GaPt<sub>2</sub>Sr<sub>2</sub>Ge [P4mm] by optB88-vdW => volume per atom 24.7 Å³/atom